Computed values

monoclinic VZnAgO4 in No. 7 by Slack's formula on PBEsol's elastic constants => phonon thermal conductivity at T = 300 K (Slack model) 0.4 W/m-K
NiO2 in R-3m by Slack's formula on r²SCAN+U's elastic constants => phonon thermal conductivity at T = 300 K (Slack model) 2.7 W/m-K
orthorhombic BeCN2 in No. 36 by Slack's formula on r²SCAN's elastic constants => phonon thermal conductivity at T = 300 K (Slack model) 13.0 W/m-K
TlPbLaSe6 in I4cm by Slack's formula on r²SCAN's elastic constants => phonon thermal conductivity at T = 300 K (Slack model) 0.9 W/m-K
RbSn in C2/c by Slack's formula on r²SCAN's elastic constants => phonon thermal conductivity at T = 300 K (Slack model) 0.3 W/m-K
Na2BeSiO4 in I-4 by Slack's formula on r²SCAN's elastic constants => phonon thermal conductivity at T = 300 K (Slack model) 11.6 W/m-K
tetragonal CuKC2 in No. 131 by Slack's formula on r²SCAN's elastic constants => phonon thermal conductivity at T = 300 K (Slack model) 0.6 W/m-K
monoclinic ReNiBi2AcO9 in No. 4 by Slack's formula on r²SCAN+U's elastic constants => phonon thermal conductivity at T = 300 K (Slack model) 3.2 W/m-K
tetragonal RbCsSe in No. 129 by Slack's formula on PBEsol's elastic constants => phonon thermal conductivity at T = 300 K (Slack model) 0.6 W/m-K
tetragonal GaZn2CuSe4 in No. 112 by Slack's formula on r²SCAN+rVV10's elastic constants => phonon thermal conductivity at T = 300 K (Slack model) 2.1 W/m-K